{"formula": "Cu₂VSe₂S₂", "sg": "Cmm2, no. 35", "xc": "vdW-DF", "remark": "doubtful: it includes the strain energy of another functional's geometry", "mixing energy relative to Cu₂VS₄ and Cu₂VSe₄ in the P-42m structure [meV per atom]": -4.499}